Crystal; Symmetry; Method; Remark; Static dielectric constant ε0
orthorhombic Mg2Zn2S3Te; Amm2; PBEsol; doubtful; 8.8
AlInSSe2; Cc; r2SCAN+D3(BJ); -; 9.6